Calculated properties

Crystal, Space group, Method, Hubbard-I f-to-conduction-band excitation energy [eV]
Ho2Ba3O6, I4/mmm, DFT (PBEsol), 5.8
PrCs3O3, C2/m, DFT (PBEsol), 3.7
TbCl2F, C2/c, DFT (PBEsol), 4.9
EuLu2O4, Pnma, DFT (PBEsol), 1.9
ScPrO3, Pnma, DFT (PBEsol), 5.5